Computed values

Task: estimate the PET-OMat-S+D3(BJ) (machine-learned potential) result for rhombohedral Al1 As6 Ga6 Sb1 (space group R3m) (-3% biaxial strain in the (11-20) plane).
Answer: strain-induced change in total energy 18.06 meV/atom and mean in-plane stress σ∥ (positive = tensile) -4.131 GPa

Task: estimate the GGA-PBEsol result for rhombohedral Br1 Cl2 Rb1 (space group R3̄m) (+2% biaxial strain in the (0001) plane).
Answer: strain-induced change in total energy 1.006 meV/atom and mean in-plane stress σ∥ (positive = tensile) 0.547 GPa

Q: What does r²SCAN give for orthorhombic Mg1 O3 V1 (space group Cmcm) (-3% biaxial strain in the (010) plane) (remark: doubtful: two programs disagree under PBEsol)?
A: The strain-induced change in total energy is 17.47 meV/atom.

Q: What does rigid-ion Morse (force field) give for polar orthorhombic zirconia (+3% biaxial strain in the (010) plane)?
A: The strain-induced change in total energy is 29.68 meV/atom and the mean in-plane stress σ∥ (positive = tensile) is 10.87 GPa.

Q: What does PET-OMat-S (machine-learned potential) give for monoclinic O8 V3 W1 (space group P2/m) (+3.6% shear strain between [010] and [001]) (remark: doubtful: it relaxed to a cell whose proportions differ from the given one's by over 8%)?
A: The strain-induced change in total energy is 4.484 meV/atom and the τ is 3.668 GPa.

Task: estimate the PET-MAD-S 1.6 (machine-learned potential) result for orthorhombic Co1 Cu2 S3 (space group Pmmn) (+0.5% uniaxial strain along [001]).
Answer: strain-induced change in total energy 0.013 meV/atom and σ (uniaxial, tension positive) 0.091 GPa

Q: What does PET-OMat-S (machine-learned potential) give for orthorhombic Mo2 Pd1 Pt7 W2 (space group Pmm2) (-0.75% biaxial strain in the (001) plane)?
A: The strain-induced change in total energy is 2.863 meV/atom and the mean in-plane stress σ∥ (positive = tensile) is -4.002 GPa.

Task: estimate the r²SCAN result for HfWO5 (space group Pm) (-1% biaxial strain in the (001) plane).
Answer: strain-induced change in total energy 3.679 meV/atom and mean in-plane stress σ∥ (positive = tensile) -4.312 GPa

Q: What does SOGGA give for rhombohedral Hg1 In4 Sb4 Se1 (space group R3m) (+1.6% uniaxial strain along [11-20], other dimensions held)?
A: The strain-induced change in total energy is 1.821 meV/atom and the σ (uniaxial, tension positive) is 1.116 GPa.

Q: What does r²SCAN give for tetragonal Ba2 O6 Sn1 Ti1 (space group P4/mmm) (-0.75% uniaxial strain along [001])?
A: The strain-induced change in total energy is 0.685 meV/atom and the σ (uniaxial, tension positive) is -1.962 GPa.

Task: estimate the r²SCAN result for NaBeAs (space group P63/mmc) (+2% biaxial strain in the (10-10) plane, other dimensions held).
Answer: strain-induced change in total energy 5.383 meV/atom and mean in-plane stress σ∥ (positive = tensile) 2.210 GPa

Task: estimate the SevenNet-0 (machine-learned potential) result for TiCo7 (space group Fm-3m) (-0.75% biaxial strain in the (001) plane).
Answer: strain-induced change in total energy 0.662 meV/atom and mean in-plane stress σ∥ (positive = tensile) -1.298 GPa

Task: estimate the PET-MAD-S 1.6 (machine-learned potential) result for rhombohedral BiAlO₃ (+2.4% uniaxial strain along [11-20], other dimensions held).
Answer: strain-induced change in total energy 5.724 meV/atom and σ (uniaxial, tension positive) 6.796 GPa

Task: estimate the SOGGA result for trigonal Hg5 S2 Te4 Zn1 (space group P3m1) (+2% uniaxial strain along [1-100]).
Answer: strain-induced change in total energy 1.381 meV/atom and σ (uniaxial, tension positive) 0.819 GPa

Task: estimate the GGA-PBEsol result for LiAg2TaSe4 (space group I-4) (-3% uniaxial strain along [100]).
Answer: strain-induced change in total energy 1.700 meV/atom and σ (uniaxial, tension positive) -0.690 GPa

Q: What does MACE-MPA-0+D3(BJ) (machine-learned potential) give for cubic lithium hexahydridoplatinate(IV) (space group Fm3̄m) (+2% uniaxial strain along [110])?
A: The strain-induced change in total energy is 0.611 meV/atom and the σ (uniaxial, tension positive) is 1.187 GPa.